First-principles data

| Compound | Symmetry | Case | Theory | κ$_{L}$/κ$_{L}$,bulk for a grain size of 50 nm (r2SCAN, 300 K) [%] |
|---|---|---|---|---|
| half-Heusler LiMgSb | F$\bar{4}$3m, cubic | temperature: 300, grain: 50 | r2SCAN meta-GGA | 35 |